Calculated properties

We ran DFT-HSE06 on P on C's site next to vanadium (V, which isn't a vacancy) on Si's site in 4H-SiC in P63mc (in its lowest form at each charge) (remark: not checked against measurements) and found that its formation energy change ΔE_form at the VBM for defect charge +2 and a -1.5% hydrostatic change in cell volume is 250 meV, its formation energy change ΔE_form at the VBM for defect charge +2 and a +1.5% hydrostatic change in cell volume is -243 meV, its change in defect formation energy at -2% biaxial strain in the (001) plane for charge state +2, with the Fermi level at the VBM is 1058 meV, its change in defect formation energy at +2% biaxial strain in the (001) plane for charge state +2, with the Fermi level at the VBM is -658 meV, its change in defect formation energy at -1% strain under uniaxial stress along [100] for charge state +2, most favorable orientation, Fermi level at the VBM is 305 meV and its change in defect formation energy at +1% strain under uniaxial stress along [100] for charge state +2, most favorable orientation, Fermi level at the VBM is -102 meV. We ran DFT-HSE06 on Zr incorporated on the Al sublattice adjacent to a H interstitial in alpha-Al2O3 (most stable configuration of each charge state) (remark: the supercell may bias an open shell's anisotropy; not checked against measurements) and found that its formation energy change ΔE_form at the VBM for defect charge -1 and a -1.5% hydrostatic change in cell volume is 384 meV, its formation energy change ΔE_form at the VBM for defect charge -1 and a +1.5% hydrostatic change in cell volume is -374 meV, its change in defect formation energy at -2% biaxial strain in the (001) plane for charge state -1, with the Fermi level at the VBM is 988 meV, its change in defect formation energy at +2% biaxial strain in the (001) plane for charge state -1, with the Fermi level at the VBM is -1153 meV, its change in defect formation energy at -1% strain under uniaxial stress along [100] for charge state -1, most favorable orientation, Fermi level at the VBM is 160 meV and its change in defect formation energy at +1% strain under uniaxial stress along [100] for charge state -1, most favorable orientation, Fermi level at the VBM is -217 meV.